DFT results

We ran rVV10 on In3Bi3S2Se2Te5 (space group Cm, monoclinic) and found that its ΔE_mix vs. C2/m Bi6S2Se2Te5 and C2/m In6S2Se2Te5 is 10.98 meV per atom.